L12-ordered AgCu3 by MS2 (remark: doubtful) -> mean Fermi velocity 8.439 10⁵ m/s
SnSeTe (#164), in the unit cell of PtSeTe by r2SCAN+rVV10 (remark: without LO-TO splitting) -> top optical phonon 221 cm-1